First-principles data

Compound & Space group & Method & Result & measured \\
\hline
Li$_{2}$Mg(CO$_{3}$)$_{2}$ & P$\bar{1}$ & PBE0 & calculated E$_{gap}$ 8.1 eV & - \\
KMoF6 & P42/mcm & GGA-PBE & formation energy -2.7 eV atom⁻¹ & KMoF6 (phase not stated): formation enthalpy -2075 kJ/mol \\
CuNi$_{2}$O$_{3}$ & C2/m & r²SCAN+U & theoretical density 6.70 g/cm3; energy above the lowest-energy combination of other phases 27 meV/atom & - \\
CdSc$_{2}$Te$_{4}$ & Fd$\bar{3}$m & r²SCAN+rVV10 & net magnetic moment μ 0.0 Bohr magnetons per atom & - \\